Within PBEsol + non-self-consistent spin-orbit coupling on rescaled r2SCAN geometries, RuSi (Pm-3m) is found to have a Fermi-level density of states D(EF) of the bulk crystal of 0.129 states/(eV atom).